{"compound": "tetragonal In2Ba3O4S2", "space_group": "I4/mmm", "method": "PBEsol", "elastic constant C13 [GPa]": 33.87, "elastic constant C33 [GPa]": 105.5, "elastic constant C44 [GPa]": 24.97, "Poisson's ratio (Hill average)": 0.304, "longitudinal speed of sound in a polycrystal [km/s]": 4.487, "transverse speed of sound in a polycrystal [km/s]": 2.380}
{"compound": "tetragonal Ga5P4As", "space_group": "I-4m2", "method": "PBEsol", "elastic constant C13 [GPa]": 57.54, "elastic constant C33 [GPa]": 129.4, "elastic constant C44 [GPa]": 64.92, "Poisson's ratio (Hill average)": 0.240, "Vickers hardness (empirical estimate) [GPa]": 7.710, "longitudinal speed of sound in a polycrystal [km/s]": 5.812}